Calculated properties

Crystal & Space group & System & Method & Result \\
\hline
Rb3U2O7 & Cmcm & - & r2SCAN+U & occupation n_4p per Rb atom 5.9; band center ε_4p − E_VBM of occupied Rb states -10.21 eV; occupation n_6d per U atom 1.7; band center ε_6d − E_VBM of occupied U states -3.85 eV; occupation n_5f per U atom 2.5; band center ε_5f − E_VBM of occupied U states -2.19 eV \\
HfAgB & Cmcm & - & r²SCAN & real part of the dielectric function at 633 nm 1.8; imaginary relative permittivity (2nk) at 633 nm 18 \\
BaSb2P & C2/m & - & r2SCAN+rVV10 shifted to the HSE06 gap & refractive index in the long-wavelength limit 3.82; electronic contribution to the dielectric constant 14.6; n at 589 nm 3.96; zero-frequency electronic birefringence Δn(0) 1.149; birefringence Δn at 589 nm 0.770; direct absorption edge (α = 1 μm⁻¹) 1.18 eV \\
Ag3MoBr8 & C222 & - & HSE06 & theoretical energy band gap 0.00 eV \\
elpasolite-type Rb2NaAlF6 & - & - & HSE06 & theoretical energy band gap 9.46 eV \\
Ba3U2PuO9 & C2/m & - & r2SCAN+U & mean Bader basin volume V_Bader of Ba 25.1 Å^3; mean Bader basin volume V_Bader of U 16.0 Å^3; mean Bader basin volume V_Bader of Pu 17.6 Å^3; mean Bader basin volume V_Bader of O 15.3 Å^3 \\
Pb2Te2O7 & Cm & - & r²SCAN & hole eff. mass (25° from [10−1]) 1.7 m0; hole effective mass along the b axis 5.3 m0; hole eff. mass (4° from [101]) 6.0 m0 \\
Nb6MnGa & Pm-3 & - & r²SCAN & Nb-site V_zz 11.7 ×10²¹ V/m²; asymmetry parameter of the electric field gradient at Nb 0.59; size of the Nb NMR quadrupolar coupling C_Q 90.5 MHz; highest nuclear quadrupole resonance frequency of niobium 14.6 MHz; Mn-site V_zz 0.00 ×10²¹ V/m²; Ga-site V_zz 0.00 ×10²¹ V/m² \\
Ba6Ti5OS15 & C2221 & - & r²SCAN & occupation n_5p per Ba atom 6.0; band center ε_5p − E_VBM of occupied Ba states -12.24 eV; occupation n_3d per Ti atom 2.5; band center ε_3d − E_VBM of occupied Ti states -2.74 eV; occupation n_2p per O atom 4.8; band center ε_2p − E_VBM of occupied O states -4.24 eV \\
Zr5Ru4Pd & P4/mmm & - & r²SCAN & resistivity–mean free path product along the worst axis 15.3 ×10⁻¹⁶ Ω m² \\
YCu4P3 & P4/nmm & - & r²SCAN & density of states at the Fermi level 0.14 per eV per atom \\
BaMg2Si2O7 & C2/c & - & r²SCAN & effective mass of electrons at an angle of 3° to the crystallographic a axis 0.43 m0; conduction-band effective mass along b 0.44 m0; electron m* at 3° relative to the a–b plane normal 0.45 m0 \\
Mg5Zn4 & P6_3/mcm & - & r²SCAN & abs. cross section per particle volume (small sphere in water, 400–700 nm) 5.9 μm²/μm³; abs. cross section per particle volume (small sphere in water, 700–1350 nm) 1.2 μm²/μm³ \\
Cs4EuSn3Se9 & R3 & 119Sn Mössbauer spectrum & r2SCAN+rVV10 & Sn IS vs. CaSnO3 or SnO2 1.61 mm/s; quadrupolar splitting for Sn -0.87 mm/s; Sn-site V_zz 9.42 ×10²¹ V/m²; asymmetry parameter of the electric field gradient at Sn 0.84 \\
K2Ag2PaSe4 & C2/m & - & r2SCAN+rVV10 & mean Bader basin volume V_Bader of K 21.4 Å^3; mean Bader basin volume V_Bader of Ag 20.1 Å^3; mean Bader basin volume V_Bader of Pa 21.2 Å^3; mean Bader basin volume V_Bader of Se 34.0 Å^3 \\
Ba2MgReN4 & P2_1/m & - & r²SCAN & cell volume per atom 17.1 Å³/atom \\
RbMgMnCl5 & C2/c & - & r2SCAN+U+rVV10 & occupation n_4p per Rb atom 6.0; band center ε_4p − E_VBM of occupied Rb states -8.57 eV; occupation n_3d per Mn atom 5.2; band center ε_3d − E_VBM of occupied Mn states -2.29 eV; occupation n_3p per Cl atom 5.7; band center ε_3p − E_VBM of occupied Cl states -1.68 eV \\
MoCu5 & P4/mmm & - & r²SCAN & λ at the reflectance dip 460 nm; dip reflectivity R_dip 54 % \\
Zr2Pt4Zn3 & C2/m & - & r²SCAN & occupation n_4d per Zr atom 3.3; zirconium 4d band centre (filled states only, Fermi level at zero) -3.35 eV; occupation n_5d per Pt atom 9.0; platinum 5d band centre (filled states only, Fermi level at zero) -3.96 eV; occupation n_3d per Zn atom 9.9; zinc 3d band centre (filled states only, Fermi level at zero) -7.82 eV \\
FrAm2F8 & C2/m & - & r²SCAN & intraband plasma frequency 0.29 eV; v_F,rms 0.21 ×10⁵ m/s; ρ_0 × λ 134 ×10⁻¹⁶ Ω m²; ω_p,min 0.25 eV; maximum Drude plasma frequency 0.34 eV; ρλ product along the best axis 103 ×10⁻¹⁶ Ω m² \\
RbAc5Se8 & I-4 & - & r2SCAN+rVV10 & cell volume per atom 29.9 Å³/atom \\
CaLaIrGe2 & C2/m & - & r²SCAN & d_NN(Ir–Ge) 2.50 Å; d_NN(Ca–Ge) 3.07 Å; d_NN(La–Ir) 3.08 Å \\
Ca2Mo2Si2C & C2/m & - & r²SCAN & E_form -0.34 eV per atom \\
C10H11N3OS & P-1 & - & r2SCAN + SOC & r2SCAN-calculated gap including spin-orbit effects 2.86 eV \\
LaRu2P & Cmcm & - & r²SCAN & C44 65.9 GPa; C55 92.1 GPa; C66 50.3 GPa \\
FrLiSnF6 & P312 & - & r²SCAN & Fr-site V_zz -29.2 ×10²¹ V/m²; asymmetry parameter of the electric field gradient at Fr 0.00; Li-site V_zz -0.03 ×10²¹ V/m²; asymmetry parameter of the electric field gradient at Li 0.00; size of the Li NMR quadrupolar coupling C_Q 0.029 MHz; highest nuclear quadrupole resonance frequency of lithium 0.015 MHz \\
Cs2LiAgCl4 & P4mm & - & r2SCAN+rVV10 & hole effective mass m_h* in the (001) plane 1.3 m0 \\
cubic scandium sesquioxide & Ia-3 & - & r²SCAN & occupation n_3d per Sc atom 1.2; band center ε_3d − E_VBM of occupied Sc states -2.30 eV; occupation n_2p per O atom 5.0; band center ε_2p − E_VBM of occupied O states -1.81 eV \\
SrYAgTe3 & P2_1/m & - & r2SCAN+rVV10 & splitting of the top two valence bands 0.07 eV \\
ZrCo2GaAl4 & I4/mmm & - & r²SCAN & E_form -0.53 eV per atom \\
RbMnBrCl2 & R-3m & - & r2SCAN+U+rVV10 & size of the Cl NMR quadrupolar coupling C_Q 10.6 MHz; highest nuclear quadrupole resonance frequency of chlorine 5.65 MHz \\
Y3NiZn & Fmmm & - & r²SCAN & bare conduction-electron plasma energy E_p 2.65 eV; minimum unscreened plasma energy over polarizations 2.04 eV; lowest plasmon frequency 12.68 eV; plasmonic FOM (−Re ε/Im ε) at 633 nm 0.32; solar absorptance α_s (opaque) 41 %; visible light transmission (VLT) through a 10 nm film 30 % \\